{"formula": "HoAgZrS4", "sg": "#74", "xc": "r2SCAN shifted to the HSE06 gap", "remark": "4f levels left out", "calculated absorption threshold measured from the band-gap energy [eV]": 0.25, "absorption threshold for vertical transitions at α = 10 μm⁻¹ [eV]": 2.95, "coefficient of direct absorption for 589 nm light [per μm]": 3.4, "maximum theoretical PV efficiency for a 0.5-micrometer-thick absorber (direct absorption only) [%]": 24.1}
{"formula": "BaPr2PtO5", "sg": "P4/mbm", "xc": "r2SCAN shifted to the HSE06 gap", "remark": "4f levels left out", "absorption threshold for vertical transitions at α = 1 μm⁻¹ [eV]": 3.92, "calculated absorption threshold measured from the band-gap energy [eV]": 0.22, "absorption threshold for vertical transitions at α = 10 μm⁻¹ [eV]": 4.19, "coefficient of direct absorption for 589 nm light [per μm]": 0.00, "maximum theoretical PV efficiency for a 0.5-micrometer-thick absorber (direct absorption only) [%]": 0.1}